Simulation summary

Within HSE06, Au3CuIn2Sn6(10-10) surface (P-3m1) (7.6 Å thick layer) is found to have a computed E_gap of 0.00 eV. Within r2SCAN+D4, BaMg6Ag2Au2 (Amm2) (remark: doubtful: it includes the strain energy of another functional's geometry) is found to have a formation energy referenced to the P-6m2 phases of BaMg6Ag4 and BaMg6Au4 of -12.07 meV per atom. MoVC2(10-10) surface (P-3m1) (5.0 Å thick layer) was studied in PBEsol, where its surface energy γ equals 2.25 J/m2. Cl substituting for S (site 2 of 2) in a sheet of NiCuS4 (1 in 24) was studied in AM05, where its density of states N(E) averaged over approximately EF ± 0.4 eV equals 0.466 states/eV per atom.